Simulation summary

[r2SCAN+rVV10//rev-vdW-DF2] adlayer of Cp on Si/Ti-terminated C54-TiSi2(131) (axes a < b < c), 1.84 nm² cell (remark: not checked against measurements; a forced packing, past saturation): mean formation energy per adsorbate at 5.4 per nm², against CH4(g) and H2(g) = 6.42 eV
[r2SCAN+rVV10//rev-vdW-DF2] CH overlayer on the Al/Cu-terminated η2-CuAl(001) surface, indexed with b < c < a, 1.23 nm² cell (remark: not checked against measurements): mean formation energy per adsorbate at 0.8 per nm², against CH4(g) and H2(g) = 1.44 eV, mean formation energy per adsorbate at 4.1 per nm², against CH4(g) and H2(g) = 1.47 eV
[RPBE//rev-vdW-DF2] adlayer of Cp on Al/Cu-terminated θ-CuAl2(101), 1.41 nm² cell (remark: not checked against measurements; the surface itself rearranges): mean formation energy per adsorbate at 5.0 per nm², against CH4(g) and H2(g) = 7.49 eV
[r2SCAN+rVV10//rev-vdW-DF2] Al-terminated D023-ZrAl3(110) covered by a N(CH3)2 adlayer, 1.47 nm² cell (remark: not checked against measurements; the surface itself rearranges; may be far too high, as forms that rebuild the surface were set aside): average formation energy per adsorbate at a coverage of 6.8 nm⁻², relative to gas-phase CH4, NH3 and H2 = 1.92 eV
[rev-vdW-DF2] an adlayer of acac on Al-terminated Ni2Al3(10-11), 1.93 nm² cell, acac: acetylacetonate (remark: not checked against measurements; at best metastable in rev-vdW-DF2; a forced packing, past saturation): average formation energy per adsorbate at a coverage of 4.1 nm⁻², relative to gas-phase CH4, H2O and H2 = 3.39 eV
[RPBE//rev-vdW-DF2] NH2/NiAl(100) adlayer system with Al termination, 1.0 nm² cell (remark: not checked against measurements; at best metastable in rev-vdW-DF2; a forced packing, past saturation): mean formation energy per adsorbate at 14.1 per nm², against NH3(g) and H2(g) = -0.08 eV